Simulation summary

crystal & symmetry & case & experiment & theory & result \\
\hline
Tl2PbHfSe4 & C2/c & - & - & G₀W₀@r2SCAN (with r2SCAN's spin-orbit coupling added) & calculated Eg^dir (G0W0+SOC) 2.10 eV; lowest direct bandgap relative to the fundamental bandgap (one-shot GW with spin-orbit interaction) 1.04 eV \\
LiV2N3 & Cmcm & - & - & DFT-PBEsol & modulus of elasticity in shear 67 GPa; elastic modulus 177 GPa \\
Mn4Fe3Al & C2/m & (31-2) surface & - & DFT-r2SCAN & surface formation energy 2.01 J/m² \\
alpha-thorium & - & (111) surface & Th (Fm-3m): work function = 3.5 eV (photoelectric) & r2SCAN+rVV10 & work function φ 3.62 eV \\
NbW4 & C2/m & (100) surface & - & RPBE & energy of oxygen adsorption with the revised Perdew–Burke–Ernzerhof (RPBE) functional -1.91 eV; energy of carbon adsorption with the revised Perdew–Burke–Ernzerhof (RPBE) functional 1.02 eV; ΔE_C* − ΔE_O* (RPBE) 2.93 eV \\
LiZnGe & P-6m2 & - & - & r2SCAN+rVV10 & calculated VBM–CBM gap 0.00 eV \\
TiTaSi & Fddd & nickel at an interstitial site & - & DFT-r2SCAN & binding energy Eb of one inserted Ni atom -2.08 eV; effective volume of one added nickel atom 11.8 Å^3; change in total magnetic moment of the cell on adding one Ni atom 0.00 μ_B \\
Ta3W6Mo & P21/m & - & - & DFT-r2SCAN & atomic volume 16.4 Å³ per atom \\
lithium niobite (LiNbO2) & - & (0001) surface & - & band alignment in G0W0 (on r2SCAN's bands) & ionisation energy of the most stable surface (G₀W₀) 2.01 eV; electron affinity from one-shot GW -0.45 eV \\
Sc3Ni3Al & Cmcm & - & - & DFT-r2SCAN & equilibrium crystal shape (ECS) elongation 1.04; Wulff shape flatness 1.04; largest {hkl} Wulff area fraction 26 %; mean surface energy of the equilibrium morphology 1.621 J/m²; formation energy of a 5-nanometer particle -0.322 eV per atom; equilibrium morphology sphericity 0.96 \\
Nb2S & C2/m & (001) surface & - & DFT-r2SCAN & r2SCAN molecular adsorption energy of N2 -0.70 eV \\
V5C2 & C2/c & - & - & DFT-PBEsol & atomic volume 10.4 Å³ per atom \\